Simulation summary

PBE predicts that Al₉Ir₂ in P2₁/c has a formation energy of -0.52 eV per atom.
rev-vdW-DF2 predicts that BiGeSb₃Se₇ in P3m1 has a formation energy of -0.29 eV per atom.
PBE predicts that CaHfIrO₆Sr in I4̄ (remark: doubtful: it includes the strain energy of another functional's geometry) has a formation energy of -2.51 eV per atom.
PBE+D3(BJ) gives ZrVS4 in P-3m1 a formation energy of -1.23 eV per atom.
MACE-MPA-0 (machine-learned potential) gives AlInGa2O6 in Cm a formation energy of -2.13 eV per atom.
PET-OMat-S (machine-learned potential) gives C₇Si₆Ta in R3m a formation energy of -0.15 eV per atom.
PET-MAD-S 1.6 (machine-learned potential) gives Al₃In₃N₅P in P3m1 a formation energy of -0.61 eV per atom.
PET-MAD-S 1.6 (machine-learned potential) predicts that AlBP₂ in P4̄m2 has a formation energy of -0.33 eV per atom.
r2SCAN predicts that SiSnW in Cm has a formation energy of 0.24 eV per atom.
PBE predicts that CuMg₃O₄ in C2/m has a formation energy of -2.12 eV per atom.
PBEsol gives O₆Si₂Ti in C222 a formation energy of -2.92 eV per atom.
SevenNet-l3i5 (machine-learned potential) gives cubic PbZrO3 in Pm-3m (started as Pm-3m) a formation energy of -2.38 eV per atom.
rev-vdW-DF2 gives Ge₄SSe₂Te in Pm a formation energy of -0.22 eV per atom.
PBE+U predicts that CrMoO₇Y₂ in Imma has a formation energy of -3.06 eV per atom.
PBEsol predicts that HfMg₂O₆Si in Cc has a formation energy of -3.03 eV per atom.
PBE+D3(BJ) gives Mo₃ReS₆Se₂ in P3m1 a formation energy of -0.79 eV per atom.
WC gives ordered Al₀.₅In₁.₅O₃ in R3 (remark: doubtful: it includes the strain energy of another functional's geometry) a formation energy of -1.94 eV per atom.
LAK predicts that MgHgZn3Te5 in R3m (remark: doubtful: it includes the strain energy of another functional's geometry) has a formation energy of -0.54 eV per atom.
PBE+D3(BJ) gives CdHfBr6 in R3 a formation energy of -1.42 eV per atom.
WC predicts that BiFeO₆PbSr in F4̄3m (remark: not the ground state; doubtful: it includes the strain energy of another functional's geometry) has a formation energy of -1.56 eV per atom.
SevenNet-0 (machine-learned potential) gives antiperovskite FLi₃O a formation energy of -2.08 eV per atom.
PW91 predicts that Ag₉AuBiIn in P3m1 (remark: doubtful: it includes the strain energy of another functional's geometry) has a formation energy of 0.00 eV per atom.
LAK predicts that O₈Si₃Zr in Immm (remark: doubtful: it includes the strain energy of another functional's geometry) has a formation energy of -2.87 eV per atom.
PBEsol gives Ag5NBr2 in R-3m a formation energy of 0.32 eV per atom.